Computed values

Q: What does LDA give for Re₃S₃Se₂Te [Cm, no. 8]?
A: The electronic density of states near the Fermi level (within about 0.4 eV) is 0.418 states/eV per atom.

Task: estimate the PBEsol result for NiRhAl₃ [Cmcm, no. 63].
Answer: electronic density of states near the Fermi level (within about 0.4 eV) 0.369 states/eV per atom, modulus of rigidity (Hill average) 48.58 GPa, Hill Young's modulus EH 132.6 GPa, maximum phonon frequency at Γ (simulation cell) 395.2 cm^-1, Ni₂Al₃–Rh₂Al₃ mixing energy (I4/mmm endmembers as reference) 12.67 meV per atom and polycrystalline Poisson's ratio ν (Hill average) 0.365

Q: What does PBEsol give for FeRh₂In [R-3m, no. 166] (remark: not the ground state)?
A: The electronic density of states near the Fermi level (within about 0.4 eV) is 0.928 states/eV per atom and the max. atomic spin moment ms is 3.309 μB.

Q: What does PBEsol+SOC give for Mn2RuAl3 [P4/mmm]?
A: The electronic density of states near the Fermi level (within about 0.4 eV) is 0.793 states/eV per atom, the max. atomic spin moment ms is 2.420 μB and the highest atom-resolved orbital moment mL in absolute value is 0.040 μB.

Task: estimate the rev-vdW-DF2 result for Sc₃Co₆CdIn₂ [C2/m, no. 12].
Answer: electronic density of states near the Fermi level (within about 0.4 eV) 0.857 states/eV per atom

Task: estimate the PBEsol result for La2CuOsSi6 [Amm2].
Answer: electronic density of states near the Fermi level (within about 0.4 eV) 0.338 states/eV per atom, modulus of rigidity (Hill average) 60.16 GPa, Hill Young's modulus EH 153.9 GPa, maximum phonon frequency at Γ (simulation cell) 412.6 cm^-1, LaCuSi₃–LaOsSi₃ mixing energy (I4mm endmembers as reference) -21.30 meV per atom and polycrystalline Poisson's ratio ν (Hill average) 0.279

Task: estimate the r2SCAN+SOC result for BaCaMo₄O₈ [Amm2, no. 38] (+1.2% strain applied along the [001] axis).
Answer: electronic density of states near the Fermi level (within about 0.4 eV) 0.303 states/eV per atom, strain energy per atom 1.449 meV per atom and axial stress under uniaxial loading (tensile positive) 3.172 GPa

Task: estimate the LDA result for Sr₂AlFeO₆ [Fm-3m, no. 225] (remark: not the ground state).
Answer: electronic density of states near the Fermi level (within about 0.4 eV) 0.243 states/eV per atom, spin polarization P close to the Fermi level -53.76 % and max. atomic spin moment ms 2.087 μB

Q: What does r2SCAN give for MoCo₄Rh₂Ga [P4/mmm, no. 123]?
A: The electronic density of states near the Fermi level (within about 0.4 eV) is 0.964 states/eV per atom, the maximum phonon frequency at Γ (simulation cell) is 262.3 cm^-1 and the MoRh₆Ga–MoCo₆Ga mixing energy (P4/mmm endmembers as reference) is 32.98 meV per atom.

Task: estimate the PBEsol result for AlB2-type NbB₂.
Answer: electronic density of states near the Fermi level (within about 0.4 eV) 0.339 states/eV per atom, direction-averaged ωp 8.497 eV, Drude ħω_p (ab-plane component) 8.356 eV, unscreened plasma frequency along c 8.772 eV, (ρλ)_avg over directions 6.070 10⁻¹⁶ Ω m² and in-plane ρλ product 6.197 10⁻¹⁶ Ω m²

Task: estimate the r2SCAN+rVV10 result for NbMo₃S₂Se₆ [P3m1, no. 156].
Answer: electronic density of states near the Fermi level (within about 0.4 eV) 0.207 states/eV per atom

Q: What does HSEsol give for Y₂HfN₃ [C2/m, no. 12]?
A: The electronic density of states near the Fermi level (within about 0.4 eV) is 0.151 states/eV per atom.

Q: What does SCAN+rVV10 give for Re₄S₃Se₅ [P3m1, no. 156]?
A: The electronic density of states near the Fermi level (within about 0.4 eV) is 0.750 states/eV per atom.

Q: What does HSE06+D3(BJ) give for NbSn3S8 [P-3m1]?
A: The electronic density of states near the Fermi level (within about 0.4 eV) is 0.254 states/eV per atom.

Task: estimate the r2SCAN result for Sc₄TiVNi₆ [C2/m, no. 12] (external pressure of 5 GPa).
Answer: electronic density of states near the Fermi level (within about 0.4 eV) 0.735 states/eV per atom

Task: estimate the HSE06 result for CaHf₂Ir₂ [Fmmm, no. 69].
Answer: electronic density of states near the Fermi level (within about 0.4 eV) 0.503 states/eV per atom

Q: What does LDA give for Ag₂Pd₂Ni [P2/m, no. 10]?
A: The electronic density of states near the Fermi level (within about 0.4 eV) is 1.002 states/eV per atom, the spin polarization P close to the Fermi level is -31.37 % and the max. atomic spin moment ms is 0.563 μB.

Task: estimate the rev-vdW-DF2 result for TaV2Pd2 [Fmmm].
Answer: electronic density of states near the Fermi level (within about 0.4 eV) 0.988 states/eV per atom

Task: estimate the WC result for Ga2AlN2As [P3m1] (at 6 GPa).
Answer: electronic density of states near the Fermi level (within about 0.4 eV) 0.154 states/eV per atom

Q: What does PBEsol+SOC give for Au₄MnCu [P2/m, no. 10]?
A: The electronic density of states near the Fermi level (within about 0.4 eV) is 0.403 states/eV per atom, the max. atomic spin moment ms is 3.891 μB and the highest atom-resolved orbital moment mL in absolute value is 0.016 μB.

Task: estimate the PBEsol result for GaAlTe2Se [Cm].
Answer: electronic density of states near the Fermi level (within about 0.4 eV) 0.101 states/eV per atom and maximum phonon frequency at Γ (simulation cell) 337.5 cm^-1

Task: estimate the optB86b-vdW result for La₃YLu₂Se₃S₃ [Cm, no. 8].
Answer: electronic density of states near the Fermi level (within about 0.4 eV) 0.479 states/eV per atom

Task: estimate the r2SCAN result for Ca3SeSi2C [Cmmm].
Answer: electronic density of states near the Fermi level (within about 0.4 eV) 0.206 states/eV per atom and maximum phonon frequency at Γ (simulation cell) 1060 cm^-1

Q: What does r2SCAN+rVV10 give for ZrSc₅C₃ [Cm, no. 8]?
A: The electronic density of states near the Fermi level (within about 0.4 eV) is 0.620 states/eV per atom and the Sc₂C–Zr₂C mixing energy (R-3m endmembers as reference) is 0.638 meV per atom.